DFT results

- AgZn2AlSe4 (I-42m): r2SCAN+rVV10 cell volume per atom 23.3 Å3/atom